Computed values

Task: estimate the r²SCAN result for Bi on Ti's site in TiB2 (P6/mmm).
Answer: QTAIM atomic charge q(Bi) 1.01 e, magnetic moment on the Bi atom 0 μ_B, Ω_rel 14.2 Å3, d_min(Bi-B) 2.50 Å and d_min(Bi-Ti) 3.04 Å